Computed values

Crystal  Symmetry  Case  Method  Remark  Surface energy per unit area [J/m²]  lab value
FeCo (010)  Cmme  4.0 Å film  EAM (force field)  -  1.8  -
AgTi3 (0001)  P63/mmc  7.2 Å film  PET-OMAD-S (machine-learned potential)  -  1.8  -
Pb3S2Se (110)  I4/mmm  6.0 Å film  DFT-LDA  doubtful: it includes the strain energy of another functional's geometry  0.2  -
body-centered cubic gold (110)  -  6.9 Å film  GGA-PBEsol  -  1.0  Au (fcc, Fm-3m): mean surface energy = 1.4 J/m² (solid surface tension)
Pt2Mo-type Ni2V (001)  -  7.5 Å film  r²SCAN  doubtful: it includes the strain energy of another functional's geometry  3.0  -
Co2Mg (10-10)  P63/mmc  8.2 Å film  PET-OMat-S (machine-learned potential)  -  1.6  -
NbScC2 (10-10)  R-3m  5.5 Å film  GGA-PBEsol  -  3.8  -
Ga2PAs (11-20)  P3m1  5.9 Å film  GGA-PBEsol  -  0.7  -
SiGeO4 (100)  Cmmm  12.3 Å film  rigid-ion Morse (force field)  -  2.0  -
nickel disilicide (NiSi2)  Fm-3m  (111) slab, 9.4 Å film  GGA-PBE  -  1.0  -
TiZrN2 (010)  Pmmn  4.5 Å film  GGA-PBEsol  doubtful: it includes the strain energy of another functional's geometry  1.6  -
Ti2SiGe3 (100)  C2  8.7 Å film  GGA-PBE  -  1.4  -
Al3Ru2 (001)  I4/mmm  21.4 Å film  DFT-LDA  doubtful: it includes the strain energy of another functional's geometry  1.5  -
MoWN2 (11-20)  P3m1  7.3 Å film  DFT-LDA  doubtful: it includes the strain energy of another functional's geometry  1.9  -
β-trisilicon tetranitride (0001)  -  5.9 Å film  SevenNet-0 (machine-learned potential)  -  2.6  Si3N4 (phase not stated): mean surface energy = 1.8 J/m² (clean powder)
lanthanum dodecaboride (LaB12)  Fm-3m  (001) slab, 11.4 Å film  WC  doubtful: it includes the strain energy of another functional's geometry  3.3  -
fcc nickel (110)  -  11.0 Å film  GGA-PBEsol  -  2.7  Ni (Fm-3m): mean surface energy = 1.9 J/m²
Pt4GeSi (010)  C2/m  4.0 Å film  PET-OMAD-S (machine-learned potential)  -  1.7  -
Al3NbTi2 (10-10)  P-3m1  11.7 Å film  GGA-PBE  doubtful: it includes the strain energy of another functional's geometry  1.9  -
Nb2Zr (010)  Fmmm  14.8 Å film  revPBE  doubtful: it includes the strain energy of another functional's geometry  1.7  -
face-centered cubic palladium (111)  -  15.7 Å film  EAM (force field)  -  1.2  Pd (fcc, Fm-3m): mean surface energy = 2.1 J/m²
CdLiO2 (11-20)  R-3m  9.6 Å film  vdW-DF-C09  doubtful: it includes the strain energy of another functional's geometry  1.3  -
TaMoN  P4/nmm  (100) surface, 6.2 Å film  PET-MAD-S 1.6 (machine-learned potential)  -  3.3  -
CaBi2  Cmcm  (001) surface, 4.5 Å film  GGA-PBEsol  -  0.6  -
L10 GaMn (110)  P4/mmm  7.7 Å film  r²SCAN  doubtful: it includes the strain energy of another functional's geometry  1.2  -
zinc-blende indium monophosphide (110)  F-43m  4.2 Å film  DFT-LDA  doubtful: it includes the strain energy of another functional's geometry  0.6  surface energy = 0.86 J/m² ((110) face, fracture surface energy)
ZnSnO3  C2/m  (001) surface, 15.3 Å film  WC  doubtful: it includes the strain energy of another functional's geometry  1.0  -
Hf5NbN6  C2/m  (100) surface, 9.5 Å film  GGA-PBE  doubtful: it includes the strain energy of another functional's geometry  2.7  -
InNiAg (100)  I4mm  6.3 Å film  GGA-PBEsol  -  1.2  -
CaF2-type cobalt disilicide (111)  -  15.3 Å film  GGA-PBEsol  -  1.7  -
NaScPd2  P4/mmm  (110) surface, 6.8 Å film  PET-OMAD-S (machine-learned potential)  -  0.9  -
molybdenum monophosphide (MoP)  P-6m2  (11-20) slab, 11.4 Å film  RPBE  doubtful: it includes the strain energy of another functional's geometry  2.2  -